Within LAK ΔSCF on r²SCAN geometries, a Zn atom (neighbours O at 1.90, 1.96, 1.96 and 2.01 Å; nearest metal Zn at 2.59 Å; 3.76 Å from the defect) at an O vacancy (charge +2; the missing O was bonded to 1 Ga and 2 Zn; nearest metals Ga at 2.4 Å, Zn at 2.7 Å, Zn at 2.7 Å, Zn at 2.7 Å and Zn at 2.8 Å) in amorphous Ga-Zn-O with Ga:Zn = 1:5 (remark: not checked against measurements; a learned potential made the glass; without the cell's charged background, about 0.2 eV higher per unit of positive charge) is found to have a Zn 2p binding energy relative to the average for zinc in the defect-free film of 0.30 eV.

Within r²SCAN ΔSCF, O on As's site next to Zn on Ga's site in zinc-blende GaAs (F-43m) (charge 0, atom: Zn with 3 As at 2.38 Å, part of the defect) (remark: such values missed their lab check, which had only other elements; one k-point can split like atoms by about 0.3 eV) is found to have a Zn 2p core-level binding energy shift relative to substitutional Zn on the Ga site in charge state -1 of 0.79 eV, an initial-state term of ΔE_B(Zn 2p) (reference: Zn on the Ga site, defect charge -1) of 0.63 eV and a final-state screening term in ΔE_B(Zn 2p) relative to Zn_Ga(q = -1) of 0.16 eV.

Within LAK ΔSCF on r²SCAN geometries, a Zn atom (neighbours O at 1.85, 1.90 and 1.94 Å; nearest metal Zn at 2.73 Å; 2.59 Å from the defect) at an O vacancy (charge +2; the missing O was bonded to 1 In and 3 Zn; nearest metals Zn at 2.3 Å, In at 2.3 Å, Zn at 2.6 Å, Zn at 2.7 Å and Zn at 2.7 Å) in amorphous In-Zn-O with In:Zn = 1:3 (remark: not checked against measurements; a learned potential made the glass; without the cell's charged background, about 0.2 eV higher per unit of positive charge) is found to have a Zn 2p binding energy relative to the average for zinc in the defect-free film of 0.46 eV.

A Zn atom (neighbours O at 1.91, 1.95 and 1.99 Å; H at 1.64 Å; nearest metal Zn at 2.62 Å; 1.64 Å from the defect) at interstitial H (charge -1; as H on metal; nearest metals Zn at 1.6 Å, Zn at 1.7 Å, In at 3.3 Å, Zn at 3.5 Å and In at 3.6 Å) in amorphous In-Zn oxide (In:Zn = 1:1) was studied in LAK ΔSCF on r²SCAN geometries (remark: not checked against measurements; a learned potential made the glass; usually not the lowest form at this charge; without the cell's charged background, about 0.2 eV higher per unit of positive charge), where its Zn 2p binding energy relative to the average for zinc in the defect-free film equals -0.48 eV.

A Zn atom (with a share of the trapped electrons; neighbours O at 2.01, 2.16 and 2.20 Å; nearest metal Zn at 2.39 Å; 2.74 Å from the defect) at interstitial H (charge -1; as a hydroxyl; nearest metals Zn at 2.3 Å, Zn at 2.5 Å, Ga at 2.6 Å, Ga at 2.6 Å and Zn at 2.7 Å) in amorphous InGaZnO_x (In/Ga/Zn molar ratio 1/3/6) was studied in HSE06 ΔSCF on r²SCAN geometries (remark: not checked against measurements; a learned potential made the glass; it may ionize in a larger cell; metals trap two of the electrons, and in HSE06 such forms are almost never as stable as charge +1; without the cell's charged background, about 0.2 eV higher per unit of positive charge), where its Zn 2p binding energy relative to the average for zinc in the defect-free film equals -0.23 eV.

A Zn atom (neighbours O at 1.94, 1.96, 2.06 and 2.10 Å; nearest metal Zn at 2.93 Å; 3.77 Å from the defect) at interstitial H (charge +1; as a hydroxyl; nearest metals Zn at 2.4 Å, In at 2.5 Å, Zn at 2.5 Å, In at 2.9 Å and Zn at 3.1 Å) in amorphous In-Zn-O with In:Zn = 2:1 was studied in HSE06 ΔSCF on r²SCAN geometries (remark: not checked against measurements; a learned potential made the glass; without the cell's charged background, about 0.2 eV higher per unit of positive charge), where its Zn 2p binding energy relative to the average for zinc in the defect-free film equals 0.29 eV.

Within HSE06 ΔSCF on r²SCAN geometries, a Zn atom (neighbours O at 1.87, 1.87 and 1.99 Å; nearest metal Zn at 2.86 Å; 2.24 Å from the defect) at an O vacancy (charge +2; the missing O was bonded to 1 In, 2 Ga and 1 Zn; nearest metals In at 1.9 Å, Ga at 2.2 Å, Zn at 2.2 Å, Ga at 2.3 Å and Zn at 2.9 Å) in amorphous InGaZnO_x (In/Ga/Zn molar ratio 2/1/1) (remark: not checked against measurements; a learned potential made the glass; without the cell's charged background, about 0.2 eV higher per unit of positive charge) is found to have a Zn 2p binding energy relative to the average for zinc in the defect-free film of 1.06 eV.

A sulfur dopant on a phosphorus site paired with a zinc dopant on a gallium site in cubic GaP (charge 0, atom: Zn with 3 P at 2.33 Å and 1 S at 2.49 Å, part of the defect) was studied in r²SCAN ΔSCF (remark: such values missed their lab check, which had only other elements; one k-point can split like atoms by about 0.3 eV), where its Zn 2p core-level binding energy shift relative to substitutional Zn on the Ga site in charge state -1 equals 0.60 eV, its initial-state term of ΔE_B(Zn 2p) (reference: Zn on the Ga site, defect charge -1) equals 0.43 eV and its final-state screening term in ΔE_B(Zn 2p) relative to Zn_Ga(q = -1) equals 0.17 eV.

Within HSE06 ΔSCF on r²SCAN geometries, a Zn atom (with a share of the trapped electrons; neighbours O at 1.92 and 1.99 Å; nearest metal Zn at 2.43 Å; 4.69 Å from the defect) at interstitial H (charge -1; as a hydroxyl; nearest metals Zn at 2.5 Å, Zn at 2.5 Å, In at 2.7 Å, In at 2.9 Å and Zn at 3.0 Å) in amorphous In-Zn-O with In:Zn = 1:2 (remark: not checked against measurements; a learned potential made the glass; it may ionize in a larger cell; metals trap two of the electrons, and in HSE06 such forms are almost never as stable as charge +1; includes a lasting rearrangement of the glass; without the cell's charged background, about 0.2 eV higher per unit of positive charge) is found to have a Zn 2p binding energy relative to the average for zinc in the defect-free film of 0.32 eV.

Within r²SCAN ΔSCF, a Zn atom (neighbours O at 1.93, 1.96, 2.02 and 2.09 Å; nearest metal Zn at 2.74 Å) in amorphous In-Zn-O with In:Zn = 1:5 (defect-free, quenched sample 4) (remark: not checked against measurements; a learned potential made the glass) is found to have a Zn 2p binding energy relative to the average for zinc in the defect-free film of -0.11 eV.

A Zn atom (neighbours O at 1.95, 1.97, 2.03 and 2.07 Å; nearest metal In at 3.10 Å) in amorphous InGaZnO_x (In/Ga/Zn molar ratio 3/1/1) (defect-free, quenched sample 5) was studied in r²SCAN ΔSCF (remark: not checked against measurements; a learned potential made the glass), where its Zn 2p binding energy relative to the average for zinc in the defect-free film equals 0.12 eV.

A Zn atom (neighbours O at 1.92, 1.97 and 2.14 Å; H at 1.61 Å; nearest metal Ga at 2.97 Å; 1.61 Å from the defect) at an O vacancy holding one H (charge -1; as H on metal; the missing O was bonded to 1 In, 1 Ga and 1 Zn; nearest metals Ga at 1.5 Å, Zn at 1.9 Å, In at 2.0 Å, Zn at 3.4 Å and Zn at 3.7 Å) in amorphous InGaZnO_x (In/Ga/Zn molar ratio 2/1/2) was studied in LAK ΔSCF on r²SCAN geometries (remark: not checked against measurements; a learned potential made the glass; it may ionize in a larger cell; metals trap two of the electrons, and in HSE06 such forms are almost never as stable as charge +1; without the cell's charged background, about 0.2 eV higher per unit of positive charge), where its Zn 2p binding energy relative to the average for zinc in the defect-free film equals 0.27 eV.

Within r²SCAN ΔSCF, a Zn atom (neighbours O at 1.85, 1.91 and 1.94 Å; nearest metal Zn at 3.28 Å; 2.68 Å from the defect) at an O vacancy (charge +2; the missing O was bonded to 3 In and 1 Zn; nearest metals In at 2.2 Å, In at 2.3 Å, Zn at 2.7 Å, In at 2.7 Å and In at 3.4 Å) in amorphous In-Zn-O with In:Zn = 5:1 (remark: not checked against measurements; a learned potential made the glass; without the cell's charged background, about 0.2 eV higher per unit of positive charge) is found to have a Zn 2p binding energy relative to the average for zinc in the defect-free film of 0.53 eV.

Within HSE06 ΔSCF on r²SCAN geometries, a Zn atom (neighbours O at 1.94, 2.00 and 2.01 Å; H at 1.57 Å; nearest metal Zn at 2.85 Å; 1.57 Å from the defect) at an O vacancy with one H 3.6 Å away (charge -1; as H on metal; the missing O was bonded to 2 In and 2 Zn; the metals nearest to the vacant site are In at 1.8 Å, In at 2.1 Å, Zn at 2.3 Å, Zn at 2.4 Å and In at 3.5 Å) in amorphous InGaZnO_x (In/Ga/Zn molar ratio 1/1/4) (remark: not checked against measurements; a learned potential made the glass; it may ionize in a larger cell; metals trap two of the electrons, and in HSE06 such forms are almost never as stable as charge +1; without the cell's charged background, about 0.2 eV higher per unit of positive charge) is found to have a Zn 2p binding energy relative to the average for zinc in the defect-free film of 0.01 eV.

Within r²SCAN ΔSCF, a zinc dopant on a gallium site paired with a vacant arsenic site in CuAu-I ordered In0.5Ga0.5As (In and Ga in alternate (001) planes (the real alloy is mostly random), charge +2, atom: Zn with 3 As at 2.39 to 2.40 Å, part of the defect) (remark: such values missed their lab check, which had only other elements; one k-point can split like atoms by about 0.3 eV) is found to have a Zn 2p core-level binding energy shift relative to substitutional Zn on the Ga site in charge state -1 of 1.09 eV, an initial-state term of ΔE_B(Zn 2p) (reference: Zn on the Ga site, defect charge -1) of 1.00 eV and a final-state screening term in ΔE_B(Zn 2p) relative to Zn_Ga(q = -1) of 0.09 eV.

A Zn atom (bonded to 4 O at 1.86 to 2.21 Å; 2.7 Å from the defect's centre; 1.2 Å into the amorphous InGaZnO4 from the interface) at an O vacancy with added N (charge +5; 2.8 Å into the amorphous InGaZnO4 from the interface) in a stack of bilayer model 2 of a-SiO2 on top of a-InGaZnO4 was studied in HSE06 ΔSCF (remark: atoms' shifts narrowly missed their lab check; one small model of the interface; includes a wider rearrangement of the stack; an unsure alignment; atoms move off their sites; the defect has rebonded away from its first site), where its ΔBE(Zn 2p) vs. the interior mean of defect-free amorphous InGaZnO4 equals 1.87 eV.

A Zn atom (bonded to 4 O at 1.95 to 2.06 Å; 2.6 Å from the defect's centre; 1.8 Å into the amorphous InGaZn4O7 from the interface) at an O vacancy (charge +2; 0.6 Å into the amorphous InGaZn4O7 from the interface) in a stack of a-HfO2 on a-InGaZn4O7 was studied in r²SCAN ΔSCF on HSE06 geometries (remark: atoms' shifts narrowly missed their lab check; one small model of the interface; includes a wider rearrangement of the stack), where its E_B(Zn 2p, with defect) − E_B(Zn 2p, same atom without defect) equals 0.29 eV.

The nearest metal to an H on metal at an O vacancy holding one H (charge -1; with two electrons trapped on metals) in amorphous In-Ga-Zn oxide (In:Ga:Zn = 1:2:1) was studied in HSE06 ΔSCF on r²SCAN geometries (remark: not checked against measurements; a learned potential made the glass; without the cell's charged background, about 0.2 eV higher per unit of positive charge; some sites may ionize in a larger cell; some sites include a lasting rearrangement of the glass; most sites are probably less stable than at charge +1), where its Zn 2p binding energy minus its mean value in the defect-free film (averaged over 9 Zn sites) equals 0.10 eV, its Zn 2p binding energy minus its mean value in the defect-free film (minimum over 9 Zn sites) equals -0.48 eV, its XPS binding-energy shift of Zn 2p from the zinc average in the defect-free film (highest value among 9 sites where the probed atom is Zn) equals 0.37 eV, its average Zn 2p BE shift for the 5 sites with 3 O and 1 H nearest neighbors (vs. the Zn mean in the defect-free film) equals 0.17 eV and its average Zn 2p BE shift for the 4 sites with 4 O and 1 H nearest neighbors (vs. the Zn mean in the defect-free film) equals 0.01 eV.

A metal with a share of the trapped electrons at an O vacancy holding one H (charge -1; with two electrons trapped on metals) in amorphous In-Ga-Zn oxide (In:Ga:Zn = 1:1:2) was studied in LAK ΔSCF on r²SCAN geometries (remark: not checked against measurements; a learned potential made the glass; without the cell's charged background, about 0.2 eV higher per unit of positive charge; most sites may ionize in a larger cell; some sites include a lasting rearrangement of the glass; most sites are probably less stable than at charge +1), where its Zn 2p binding energy minus its mean value in the defect-free film (averaged over 14 Zn sites) equals -0.07 eV, its Zn 2p binding energy minus its mean value in the defect-free film (minimum over 14 Zn sites) equals -0.48 eV and its XPS binding-energy shift of Zn 2p from the zinc average in the defect-free film (highest value among 14 sites where the probed atom is Zn) equals 0.61 eV.

A Zn atom (neighbours O at 1.98, 2.00, 2.06 and 2.35 Å; H at 1.68 Å; nearest metal Zn at 2.65 Å; 1.68 Å from the defect) at interstitial H (charge -1; as H on metal; nearest metals Zn at 1.7 Å, In at 1.9 Å, Zn at 2.6 Å, In at 3.2 Å and In at 3.3 Å) in amorphous InGaZnO_x (In/Ga/Zn molar ratio 5/1/3) was studied in r²SCAN ΔSCF (remark: not checked against measurements; a learned potential made the glass; usually not the lowest form at this charge; includes a lasting rearrangement of the glass; without the cell's charged background, about 0.2 eV higher per unit of positive charge), where its Zn 2p binding energy relative to the average for zinc in the defect-free film equals 0.18 eV.

A nitrogen dopant on a selenium site paired with a vacant selenium site in zinc-blende ZnSe (F-43m, No. 216) (charge +1, atom: Zn with 1 N at 1.91 Å and 2 Se at 2.46 Å, 1.9 Å from the defect) was studied in r²SCAN ΔSCF (remark: such values missed their lab check, which had only other elements), where its E_B(Zn 2p) − E_B(Zn 2p, perfect crystal) equals 0.41 eV, its initial-state contribution to the Zn 2p core-level shift relative to the perfect crystal equals 0.34 eV and its core-hole screening component of the zinc 2p XPS chemical shift vs. the defect-free crystal equals 0.07 eV.

A Zn atom (neighbours O at 1.90, 1.94 and 1.99 Å; H at 1.81 Å; nearest metal Zn at 2.88 Å; 1.74 Å from the defect) at an O vacancy holding one H (charge +1; as H on metal; the missing O was bonded to 2 In and 2 Zn; nearest metals Zn at 1.7 Å, In at 2.0 Å, In at 2.6 Å, Zn at 2.8 Å and Zn at 3.0 Å) in amorphous InGaZnO_x (In/Ga/Zn molar ratio 5/1/6) was studied in HSE06 ΔSCF on r²SCAN geometries (remark: not checked against measurements; a learned potential made the glass; without the cell's charged background, about 0.2 eV higher per unit of positive charge), where its Zn 2p binding energy relative to the average for zinc in the defect-free film equals 0.27 eV.

Within LAK ΔSCF on r²SCAN geometries, a Zn atom (neighbours O at 1.86, 1.99 and 2.07 Å; H at 1.67 Å; nearest metal Zn at 2.56 Å; 1.67 Å from the defect) at an O vacancy holding two H (charge 0; as two H on metals; the missing O was bonded to 1 Ga and 3 Zn; nearest metals Zn at 2.0 Å, Ga at 2.2 Å, Zn at 2.3 Å, Zn at 2.3 Å and Ga at 3.3 Å) in amorphous Ga-Zn-O with Ga:Zn = 1:2 (remark: not checked against measurements; a learned potential made the glass) is found to have a Zn 2p binding energy relative to the average for zinc in the defect-free film of 0.42 eV.

A Zn atom (neighbours O at 1.94, 2.00 and 2.00 Å; H at 1.61 Å; nearest metal Ga at 2.81 Å; 1.61 Å from the defect) at an O vacancy with one H 2.2 Å away (charge -1; as H on metal; the missing O was bonded to 1 In, 1 Ga and 1 Zn; the metals nearest to the vacant site are In at 1.6 Å, Ga at 1.7 Å, Zn at 2.5 Å, Zn at 2.7 Å and Ga at 3.7 Å) in amorphous InGaZnO4 was studied in r²SCAN ΔSCF (remark: not checked against measurements; a learned potential made the glass; metals trap two of the electrons, and in HSE06 such forms are almost never as stable as charge +1; without the cell's charged background, about 0.2 eV higher per unit of positive charge), where its Zn 2p binding energy relative to the average for zinc in the defect-free film equals 0.26 eV.